| crystal | space group | case | functional | result |
|---|---|---|---|---|
| MoTe4W | #31 | - | LDA | average DOS within approximately ±0.4 eV of the Fermi level 0.322 states/eV per atom |
| FeIrPt6(1 0 0) slab | #139 | 9.6 Å thin film | HISS | computed E_gap 0.0 eV |